Computed values

reaction MoO2(acac)2(g) + 7 CH3OH(g) → Mo(s) + 13/2 CO2(g) + 21/2 CH4(g), acac: acetylacetonate; ωB97M(2) with measured sublimation enthalpies (remark: the same calculation in ωB97M-V missed its lab check); reaction enthalpy at 298 K: -7.21 eV
the reaction TiI4(g) + 4 SiH2Cl2(g) → TiSi2(s) + 2 SiI2(g) + 8 HCl(g); ωB97M-V with measured sublimation enthalpies and rev-vdW-DF2's formation energy of the solid (remark: this method missed its lab check); reaction enthalpy at 298 K: 7.77 eV
the reaction Ni(CH2CHCH2)Cp(g) + 44/5 O2(g) → Ni(s) + 8 CO2(g) + 17/5 H2(g) + 8/5 H2O(g); ωB97M(2) with measured sublimation enthalpies (remark: the same calculation in ωB97M-V missed its lab check); reaction enthalpy at 298 K: -37.14 eV
the reaction Rh(MeCp)(chd)(g) + 5/4 chd(g) → Rh(s) + 13/4 C6H6(g) + 11/4 H2(g), chd: 1,3-cyclohexadiene; ωB97M(2) with measured sublimation enthalpies (remark: the same calculation in ωB97M-V missed its lab check); reaction enthalpy at 298 K: -0.38 eV
reaction W(CH3)6(g) + (CH3)2NNH2(g) → W(s) + CH3NCH2(g) + HCN(g) + 5 CH4(g); ωB97M-V with measured sublimation enthalpies (remark: this method missed its lab check); reaction enthalpy at 298 K: -5.25 eV